[r2SCAN+rVV10] SiH3(NEt2) adsorbed on bare C54-TiSi2(001), coverage 0.64 per nm², intact (remark: the thin slab distorts; the surface is metastable, as it has a lower form; a bond of the surface opens): shortest interfacial Si–Si bond (adsorbate–surface) = 2.56 Å, min. d(N–Ti), adsorbate N to surface Ti = 2.15 Å, min. d(H–Ti), adsorbate H to surface Ti = 1.83 Å, largest change in Si-N bond length on adsorption = 0.229 Å, largest change in Si-H bond length on adsorption = 0.204 Å, largest change in C-N bond length on adsorption = 0.030 Å
[rev-vdW-DF2] SiCl adsorbed on Mo(110) precovered with 16.9 Si per nm², 1.12 nm² cell (remark: the surface itself rearranges): minimum Si(ads)-Si(surf) bond distance = 2.35 Å, adsorbate Si–Cl bond length = 2.09 Å
[rev-vdW-DF2] SiF adsorbed on Si-terminated NiSi2(111): minimum Si(ads)-Si(surf) bond distance = 2.40 Å, minimum bond length from adsorbed-species silicon to surface nickel = 2.53 Å, adsorbate F–Si bond length = 1.63 Å
[rev-vdW-DF2] SiH3SiHSiH3 on the Ni/Si-terminated NiSi(111) surface at an initial Si adatom coverage of 2.6 nm⁻², 1.16 nm² cell: minimum Si(ads)-Si(surf) bond distance = 2.37 Å, longest Si–H bond in the adsorbed species = 1.50 Å, d_max(Si-Si) within the adsorbate = 2.36 Å
[rev-vdW-DF2] SiH3 on Si-terminated CoSi2(111) with 16.1 preadsorbed Si atoms per nm², 1.12 nm² cell: minimum Si(ads)-Si(surf) bond distance = 2.36 Å, adsorbate Si–H bond length = 1.49 Å
[rev-vdW-DF2] SiH3 adsorbed on the Si-terminated TaSi2(10-12) surface: minimum Si(ads)-Si(surf) bond distance = 2.32 Å, minimum bond length from adsorbed-species silicon to surface tantalum = 2.86 Å, minimum bond length from adsorbed-species hydrogen to surface tantalum = 2.00 Å, longest Si–H bond in the adsorbed species = 1.60 Å
[rev-vdW-DF2] Si2(ads) on PtSi(011) (b < a < c setting) with outermost Si layer: minimum Si(ads)-Si(surf) bond distance = 2.34 Å, minimum bond length from adsorbed-species silicon to surface platinum = 2.50 Å, Si-Si bond length of the adsorbed species = 2.41 Å
[rev-vdW-DF2] surface-bound SiI2 on silicon-terminated tetragonal MoSi2(112) (remark: a pose with a barely broken bond is lower; some starts fell apart, so it may be short-lived): minimum Si(ads)-Si(surf) bond distance = 2.33 Å, minimum bond length from adsorbed-species silicon to surface molybdenum = 2.55 Å, longest I–Si bond in the adsorbed species = 2.54 Å
[rev-vdW-DF2] SiHCl–ScSi(010) adsorption system (scandium/silicon surface termination, Miller indices in the c < a < b setting) (remark: some starts fell apart, so it may be short-lived): minimum Si(ads)-Si(surf) bond distance = 2.46 Å, minimum bond length from adsorbed-species silicon to surface scandium = 2.86 Å, minimum bond length from adsorbed-species hydrogen to surface scandium = 2.25 Å, adsorbate Si–H bond length = 1.65 Å, adsorbate Si–Cl bond length = 2.20 Å
[rev-vdW-DF2] SiFCH3 adsorbed on the Si-terminated Mo3Si(110) surface: minimum Si(ads)-Si(surf) bond distance = 2.46 Å, minimum bond length from adsorbed-species silicon to surface molybdenum = 2.47 Å, adsorbate C–H bond length = 1.10 Å, adsorbate C–Si bond length = 1.88 Å, adsorbate Si–F bond length = 1.64 Å